Calculated properties

## CsW2O6 (Fd-3m), -4.5% biaxial strain in the (001) plane, other dimensions held
GGA-PBEsol results
density of states N(E) averaged over approximately EF ± 0.4 eV: 0.483 states/eV per atom
strain energy Es: 63.94 meV/atom
mean in-plane stress σ∥ (positive = tensile): -15.49 GPa

## silver metasilicate (Pmmn)
PBE+D3(BJ) results
remark: doubtful
density of states N(E) averaged over approximately EF ± 0.4 eV: 0.063 states/eV per atom

## HfTiV₂O₈ (Imm2)
DFT-LDA results
density of states N(E) averaged over approximately EF ± 0.4 eV: 0.363 states/eV per atom
spin polarisation near the Fermi level: 68.45 %
maximum local spin moment: 0.749 μ_B

## Fe₃Co₃S₈ (R3̄m), -1.5% biaxial strain parallel to (0001)
DFT-LDA results
density of states N(E) averaged over approximately EF ± 0.4 eV: 0.814 states/eV per atom
spin polarisation near the Fermi level: -25.24 %
maximum local spin moment: 1.335 μ_B

## KMnH₃ (Pm3̄m), moments aligned ferromagnetically
GGA-PBEsol results
remark: doubtful
density of states N(E) averaged over approximately EF ± 0.4 eV: 0.410 states/eV per atom
spin polarisation near the Fermi level: -65.71 %

## PtNi₃Si₄ (Pmc2₁), uniaxial strain ε = -2% along [100]
GGA-PBE results
density of states N(E) averaged over approximately EF ± 0.4 eV: 0.288 states/eV per atom
tension-positive uniaxial stress: -2.530 GPa

## TiCo₆Ge₄Si₂ (P6̄m2)
GGA-PBEsol results
density of states N(E) averaged over approximately EF ± 0.4 eV: 0.752 states/eV per atom

## Mn₂GaAlSn₂ (P4mm), moments aligned ferromagnetically
GGA-PBEsol results
density of states N(E) averaged over approximately EF ± 0.4 eV: 0.573 states/eV per atom
spin polarisation near the Fermi level: -5.64 %
maximum local spin moment: 2.279 μ_B

## MgNiTe₄ (P2₁/c)
DFT-LDA results
density of states N(E) averaged over approximately EF ± 0.4 eV: 0.514 states/eV per atom

## HfZr5N6 (C2/m), +1.5% uniaxial strain along [010]
GGA-PBEsol results
density of states N(E) averaged over approximately EF ± 0.4 eV: 0.319 states/eV per atom
strain energy Es: 2.852 meV/atom
tension-positive uniaxial stress: 5.379 GPa

## Ta2WC3 (C2/m), at 5 GPa
GGA-PBE results
density of states N(E) averaged over approximately EF ± 0.4 eV: 0.352 states/eV per atom

## CoNi₃Si₈ (Cmmm)
r2SCAN meta-GGA results
density of states N(E) averaged over approximately EF ± 0.4 eV: 0.157 states/eV per atom

## Au₅Hg (P3m1)
r2SCAN meta-GGA results
density of states N(E) averaged over approximately EF ± 0.4 eV: 0.285 states/eV per atom

## Ba₃SrZr₂Nb₂O₁₂ (I4mm), uniaxial strain ε = +1% along [001]
r2SCAN meta-GGA results
density of states N(E) averaged over approximately EF ± 0.4 eV: 0.204 states/eV per atom

## SnSeS (P3̄m1)
rev-vdW-DF2 results
density of states N(E) averaged over approximately EF ± 0.4 eV: 0.428 states/eV per atom

## NbW2MoSe8 (Pmm2), -2% uniaxial strain along [001]
GGA-PBE results
remark: doubtful: the average over energy may be far from the value at the Fermi level itself, and can even change the other way
density of states N(E) averaged over approximately EF ± 0.4 eV: 0.274 states/eV per atom

## TiTa₂Nb₃N₆ (P3m1), -0.8% biaxial strain parallel to (0001)
LAK results
density of states N(E) averaged over approximately EF ± 0.4 eV: 0.267 states/eV per atom

## PbHfCSn (P3m1)
GGA-PBE results
density of states N(E) averaged over approximately EF ± 0.4 eV: 0.390 states/eV per atom

## RuIrO4 (P-421m), -1.5% biaxial strain in the (110) plane
r2SCAN meta-GGA results
density of states N(E) averaged over approximately EF ± 0.4 eV: 0.448 states/eV per atom
strain energy Es: 11.51 meV/atom
mean in-plane stress σ∥ (positive = tensile): -11.59 GPa

## KCo2Zn9 (P6/mmm), at 9 GPa
LAK results
density of states N(E) averaged over approximately EF ± 0.4 eV: 0.604 states/eV per atom

## sigma-Ta2Al (P42/mnm), +1% uniaxial strain along [110]
GGA-PBE results
density of states N(E) averaged over approximately EF ± 0.4 eV: 0.625 states/eV per atom

## Hf₂SnNbO₈ (Amm2)
GGA-PBE results
remark: doubtful
density of states N(E) averaged over approximately EF ± 0.4 eV: 0.220 states/eV per atom

## NaLiVO₂ (Pm)
GGA-PBE results
density of states N(E) averaged over approximately EF ± 0.4 eV: 0.445 states/eV per atom

## Na₂Mn₃VO₈ (R3̄m), under 8 GPa pressure
DFT-LDA results
density of states N(E) averaged over approximately EF ± 0.4 eV: 0.542 states/eV per atom
spin polarisation near the Fermi level: -7.78 %
maximum local spin moment: 2.504 μ_B